Y2SnGe2 (P4/mbm); hybrid DFT (HSE06); calculated energy gap: 0.00 eV
C10H10O2S2 (C2/c); hybrid DFT (HSE06); calculated energy gap: 4.55 eV